{"formula": "molybdenum mononitride (MoN)", "sg": "Pnma, #62", "case": "Na in an interstitial position", "xc": "RPBE on r2SCAN geometries", "remark": "not checked against measurements; the perfect host can distort, which makes this less sure; it pushes an atom of Mo off its site", "heat of solution of Na from bulk sodium [eV]": 7.79}
{"formula": "titanium disilicide (TiSi2)", "sg": "Cmcm, #63", "case": "Bi at the Si position, energetically preferred site among the inequivalent ones", "xc": "RPBE on r2SCAN geometries", "remark": "not checked against measurements", "Bi impurity formation energy, referenced to bulk Bi and bulk Si [eV]": 2.93}
{"formula": "one additional Mg atom in an amorphous SiOₓ network with x = 1.75", "case": "q = +2, E_F = E_g/2 above the VBM, average of the lowest-energy sites of all cells", "xc": "HSE06 on r2SCAN geometries", "remark": "not checked against measurements; the glass is a bond-switching model", "formation energy with μ_Mg set to the energy of an isolated Mg atom [eV]": -0.26}
{"formula": "an extra Co atom in amorphous ZrSiO4", "case": "charge +3, Fermi level at mid-gap, mean over cells' lowest sites", "xc": "DD-PBE0 on r2SCAN geometries", "remark": "not checked against measurements; a learned potential made the glass", "formation energy with μ_Co set to the energy of an isolated Co atom [eV]": -2.53}
{"formula": "an extra La atom in porous organosilicate glass (SiCOH) with two methyl groups to three Si", "case": "charge +2, Fermi level at mid-gap, mean over cells' lowest sites", "xc": "DFT-r2SCAN", "remark": "not checked against measurements; the glass is a bond-switching model", "incorporation energy with respect to bulk La [eV]": 0.85, "formation energy with μ_La set to the energy of an isolated La atom [eV]": -3.07}
{"formula": "ZrSi2", "sg": "Cmcm", "case": "Ga on Si's site, the lowest of the inequivalent sites", "xc": "optB86b-vdW on r2SCAN geometries", "remark": "not checked against measurements", "Ga impurity formation energy, referenced to bulk Ga and bulk Si [eV]": -0.08}
{"formula": "a-GeS2", "case": "one NH3 molecule, deepest energy well in a single cell, centered 2.55 Å from the closest atom of the undisturbed matrix, with a closest contact of 2.00 Å between N and Ge", "xc": "rev-vdW-DF2 on r2SCAN+rVV10 geometries", "remark": "not checked against measurements; a learned potential made the glass", "energy of solution from the gas phase (negative if energetically favourable) [eV]": -1.73}
{"formula": "one additional Ga atom in an amorphous SiOₓ network with x = 1.75", "case": "q = +1, E_F = E_g/2 above the VBM, average of the lowest-energy sites of all cells", "xc": "HSE06 on r2SCAN geometries", "remark": "not checked against measurements; the glass is a bond-switching model", "formation energy with μ_Ga set to the energy of an isolated Ga atom [eV]": -1.07}
{"formula": "an extra Co atom in amorphous GeS2", "case": "charge -1, Fermi level at mid-gap, mean over cells' lowest sites", "xc": "HSE06 on r2SCAN geometries", "remark": "not checked against measurements; a learned potential made the glass; the guest binds to a flaw of the glass in some cells", "formation energy with μ_Co set to the energy of an isolated Co atom [eV]": -3.77}
{"formula": "trimolybdenum silicide (Mo3Si)", "sg": "Pm-3n, #223", "case": "Al at the Mo position", "xc": "optB86b-vdW on r2SCAN geometries", "remark": "not checked against measurements", "Al impurity formation energy, referenced to bulk Al and bulk Mo [eV]": 0.95}
{"formula": "ruthenium monosilicide (RuSi)", "sg": "Pm-3m, #221", "case": "Li at the Ru position, chemical potentials bounded by the elemental phases or spontaneous vacancy formation, competing compounds not considered", "xc": "RPBE on r2SCAN geometries", "remark": "not checked against measurements", "solution energy of Li under Ru-rich conditions, relative to bulk Li [eV]": 0.90, "solution energy of Li under Si-rich conditions, relative to bulk Li [eV]": 0.43}
{"formula": "zirconium diboride (ZrB2)", "sg": "P6/mmm, #191", "case": "In at the Zr position", "xc": "RPBE on r2SCAN geometries", "remark": "not checked against measurements; may not be converged with the cell's size", "In impurity formation energy, referenced to bulk In and bulk Zr [eV]": 5.67}
{"formula": "dinickel silicide (Ni2Si)", "sg": "Pnma, #62", "case": "In at the Ni position, most stable of the symmetry-inequivalent sites, chemical-potential limits from the pure elements or the onset of spontaneous vacancies, other compounds neglected", "xc": "optB86b-vdW on r2SCAN geometries", "remark": "not checked against measurements", "solution energy of In under Ni-rich conditions, relative to bulk In [eV]": 2.99, "solution energy of In under Si-rich conditions, relative to bulk In [eV]": 2.18}
{"formula": "tungsten carbide (WC)", "sg": "P-6m2, #187", "case": "Ge at the W position", "xc": "RPBE on r2SCAN geometries", "remark": "not checked against measurements", "Ge impurity formation energy, referenced to bulk Ge and bulk W [eV]": 5.35}
{"formula": "HfN", "sg": "Fm-3m", "case": "interstitial V", "xc": "RPBE on r2SCAN geometries", "remark": "not checked against measurements", "heat of solution of V from bulk vanadium [eV]": 8.19}
{"formula": "a-Nb2O5", "case": "one N2 molecule, deepest energy well in a single cell, centered 1.13 Å from the closest atom of the undisturbed matrix, with a closest contact of 2.66 Å between N and O", "xc": "PBE0-D3(BJ) on r2SCAN+rVV10 geometries", "remark": "not checked against measurements; a learned potential made the glass; bonds of the glass change; the energy may include a settling of the glass", "energy of solution from the gas phase (negative if energetically favourable) [eV]": -0.74}